We ran r²SCAN+rVV10 on a surface As atom (bonded to 3 Ga, and to Mo of the adsorbate; 0.2 Å below the adsorbate-free surface's top heavy atom) beside intact adsorbed MoF6 on bare GaAs(110) (coverage 0.74 per nm²) and found that its length of the shortest arsenic–gallium bond is 2.45 angstrom, its longest As–Ga bond length is 2.47 angstrom and its As(surface)-Mo(adsorbate) bond distance is 2.86 angstrom.